Calculated properties

InGaScAlO6 (R3) (uniaxial [0001] strain of +0.5%) was studied in CHGNet 0.3.0 (machine-learned potential), where its average volume per atom equals 10.9 Å^3/atom.
indium aluminum oxide (InAl3O6) (R3) (+1.5% equibiaxial strain in (10-10)) was studied in MACE-MPA-0 (machine-learned potential), where its average volume per atom equals 9.9 Å^3/atom.